Task: estimate the r2SCAN+rVV10 with HSE06 band edges result for the I4/mmm Ba4As2O(101)/4H SiC(10-10) interface, coincidence cell 2.
Answer: valence offset (film less substrate) 0.589 eV and conduction offset (film less substrate) -1.42 eV

Task: estimate the r2SCAN+rVV10 result for I4/mmm In(101) on I4/mcm Nb5Si3(101).
Answer: work of separation 2.51 J/m², shortest distance across 2.80 Å and contact potential 0.308 eV